DFT results

Zr at the W Σ3 (112) symmetric tilt GB with [1-10] tilt axis (bcc), Γ = 1/0.74 atoms/nm² by DFT (r2SCAN) (remark: this method missed its lab check) => segregation energy from a substitutional site in bulk W (negative if bound) (most stable site) -0.07 eV